First-principles data

Within DD-r2SCAN, the Cr interstitial in Si (total magnetic moment 5 μB for q = +1 and 4 μB for q = 0) (remark: such values missed their lab check) is found to have a spectral width of the emission at T = 0 K (h⁺ capture, initial q = 0) of 0.07 eV.
Within HISS, La on Hf's site next to a vacancy of O in monoclinic HfO2 (P21/c) (on the O site with 3 Hf neighbours at a mean 2.08 Å, net spin 0 μB at charge +1 and 1 μB at charge 0) (remark: the host also self-traps holes; such values missed their lab check) is found to have a spectral width of the emission at T = 0 K (h⁺ capture, initial q = 0) of 0.53 eV.